Compound  Case  Theory  Remark  Quadrupole coupling C_Q of ¹⁷O [MHz]
am-InGaZnO$_4$  O atom (bonded to 1 In, 1 Ga and 1 Zn; 3.58 Å from the defect) at an O vacancy holding one H (charge +1; as H on metal; the missing O was bonded to 1 In, 1 Ga and 1 Zn; nearest metals Zn at 2.0 Å, Ga at 2.0 Å, In at 2.5 Å, Ga at 2.7 Å and Ga at 3.1 Å)  LAK on r2SCAN geometries  such values missed their lab check; a learned potential made the glass  4.71